DFT results

FeSbS [P21/c, monoclinic] was studied in hybrid DFT (HSE06), where its calculated electronic band gap equals 1.31 eV.